Computed values

ZrFeSb (11-20) surface (#186), 8.6 Å slab by r²SCAN (remark: doubtful) → electron work function 4.0 eV
AgGa2AsSe2 (1 0 0) surface (#119), 6.0 Å slab by WC (remark: doubtful) → electron work function 4.6 eV
TiAg2Cu3Al4 (0 1 0) surface (#8), 6.2 Å slab by r²SCAN → electron work function 4.3 eV
LuPtSn (P-62m), (10-10) surface, 19.1 Å film by r2SCAN+SOC → electron work function 3.6 eV
CaNiPN (1 0 0) surface (#129), 7.2 Å slab by PBEsol → electron work function 3.3 eV
PtZnIn (1 1 0) surface (#216), 4.3 Å slab by HSE06 → electron work function 4.4 eV
CuAuSn (1 1 0) surface (#216), 10.7 Å slab by r2SCAN+SOC → electron work function 4.6 eV
AuCu3Al2 (I41/amd), (001) surface, 23.0 Å film by PBEsol → electron work function 4.6 eV
Pt5Cu2Ga (1 0 0) surface (#55), 5.4 Å slab by BEEF-vdW → electron work function 5.3 eV
NbV4W5 (1 1 0) surface (#123), 4.4 Å slab by r2SCAN+SOC → electron work function 4.7 eV
Mn2FeAl3 (P4/mmm), (101) surface, 8.1 Å film by r²SCAN (remark: doubtful) → electron work function 4.1 eV
La8PdSn2, (001)-oriented film, approximately 13 Å thick, indexed in the ordered unit cell, with Lu on the outermost La sites by HSE06 → electron work function 3.2 eV
La8AgCu2 (1 1 0) surface (#12), 5.0 Å slab by r²SCAN → electron work function 2.6 eV
TiRh2Al (1 0 0) surface (#139), 4.1 Å slab by LDA → electron work function 4.4 eV
In3Se4 (1 1 0) surface (#12), 11.4 Å slab by HSE06 → electron work function 4.5 eV
Co2PtNi2 (10-11) surface (#166), 6.7 Å slab by r2SCAN+rVV10 → electron work function 4.9 eV
YIr4Ga6 (0 0 1) surface (#121), 9.2 Å slab by LDA → electron work function 4.7 eV
Fe2Co2PtNi (P-3m1), (10-10) surface, 3.5 Å film by HSEsol → electron work function 3.9 eV
Pd3Se2 (Cmcm), (100) surface, 7.1 Å film by LDA → electron work function 5.2 eV
Tl2WCl4Br2 (1 1 0) surface (#12), 11.4 Å slab by r²SCAN → electron work function 4.6 eV
LaIrGe (11-20) surface (#194), 6.4 Å slab by r²SCAN → electron work function 3.4 eV
VNiGa (11-20) surface (#194), 4.1 Å slab by HSEsol+SOC → electron work function 5.0 eV
Rh2Pt5 (0 0 1) surface (#12), 12.2 Å slab by PBEsol → electron work function 5.4 eV
ZrSeTe, neutral V_Te center in a sheet, supercell of 48 atoms by LDA → electron work function 5.1 eV